[DFT (PBEsol)] PbTe (P63/mmc), -1% uniaxial strain along [0001]: strain-induced change in total energy = 0.457 meV/atom, uniaxial stress (tension positive) = -0.398 GPa
[PET-OMat-S (machine-learned potential)] Zr4In2AlGa (Cmmm), +2% biaxial strain in the (001) plane: strain-induced change in total energy = 7.750 meV/atom, average in-plane stress (tensile positive) = 2.932 GPa
[GFN1-xTB (tight binding)] CV2 (P-3m1), ε_biax = -1% in the (11-20) plane: strain-induced change in total energy = -0.321 meV/atom, average in-plane stress (tensile positive) = -2.442 GPa
[MACE-MPA-0 (machine-learned potential)] CuCoRu2W4 (Amm2), under uniaxial strain of +2% in the [001] direction: strain-induced change in total energy = 4.382 meV/atom, uniaxial stress (tension positive) = 4.867 GPa
[PET-OMat-S (machine-learned potential)] Sn2Au2CuAg (Immm), under uniaxial strain of -1% in the [100] direction: strain-induced change in total energy = 0.298 meV/atom, uniaxial stress (tension positive) = -0.451 GPa
[PET-OMAD-S (machine-learned potential)] Mo2Zr3HfSi4 (Amm2), ε_biax = -1% in the (001) plane: strain-induced change in total energy = 3.089 meV/atom, average in-plane stress (tensile positive) = -3.023 GPa
[rev-vdW-DF2] In2Te3 (Cmc2_1), ε_biax = +1% in the (001) plane: strain-induced change in total energy = 1.103 meV/atom, average in-plane stress (tensile positive) = 0.512 GPa
[EAM (force field)] AlPdMg2 (P4/mmm), under uniaxial strain of -2.4% in the [100] direction: strain-induced change in total energy = 0.159 meV/atom, uniaxial stress (tension positive) = -0.116 GPa
[rVV10] PdSe2 (P2_1/c), ε_biax = -2% in the (010) plane: strain-induced change in total energy = 6.036 meV/atom, average in-plane stress (tensile positive) = -2.151 GPa
[PET-OMat-S (machine-learned potential)] tetragonal TiCaO3 (I4/mcm), ε_biax = -4.5% in the (001) plane: strain-induced change in total energy = 47.92 meV/atom, average in-plane stress (tensile positive) = -16.00 GPa
[DFT (PBEsol)] NbHfSrNaO6 (F-43m), ε_biax = +3% in the (001) plane: strain-induced change in total energy = 28.38 meV/atom, average in-plane stress (tensile positive) = 11.16 GPa
[EAM (force field)] Au4Mo (C2/m), ε_biax = +2% in the (010) plane: strain-induced change in total energy = 2.943 meV/atom, average in-plane stress (tensile positive) = 1.291 GPa
[PET-MAD-S 1.6 (machine-learned potential)] Ag4Mg2CaSr (Pmm2), ε_biax = +1.2% in the (010) plane: strain-induced change in total energy = 1.323 meV/atom, average in-plane stress (tensile positive) = 0.731 GPa
[EAM (force field)] Ni2PtCo3 (I4_1/amd), ε_biax = -1.2% in the (001) plane: strain-induced change in total energy = 1.698 meV/atom, average in-plane stress (tensile positive) = -2.081 GPa
[r2SCAN meta-GGA] AlAgS2 (P3m1), under uniaxial strain of +1% in the [11-20] direction: strain-induced change in total energy = 0.586 meV/atom, uniaxial stress (tension positive) = 1.085 GPa
[PET-OMAD-S (machine-learned potential)] RbBrCl2 (R-3m), ε_biax = -1% in the (0001) plane: strain-induced change in total energy = 0.559 meV/atom, average in-plane stress (tensile positive) = -0.309 GPa